a-InGaZnO₄ (low density, 5.24 g/cc), O atom (bonded to 2 In and 1 Zn at 1.97 to 2.07 Å), defect-free quenched configuration #7; r2SCAN (remark: such values missed their lab check; a learned potential made the glass); ¹⁷O quadrupolar coupling constant C_Q: -4.89 MHz; quadrupolar asymmetry: 0.85